DFT results

BiTaO4 in P-1, Zr substituting for Ta (site 2 of 2), 1 in 4; PBEsol (remark: doubtful: the moment doesn't fit the electron count, so bands are partly filled on this k-mesh); total spin moment per cell 0.850 μB; largest local magnetic moment (spin contribution) 0.148 μB
monoclinic ordered Cd<sub>0.6</sub>Zn<sub>0.4</sub>S<sub>0.2</sub>Se<sub>0.8</sub> in Cm, Va<sub>Cd</sub><sup>×</sup> (next to 3 S and 1 Se), 30 atoms per supercell; PBEsol (remark: doubtful: the moment doesn't fit the electron count, so bands are partly filled on this k-mesh); total spin moment per cell 0.861 μB; largest local magnetic moment (spin contribution) 0.137 μB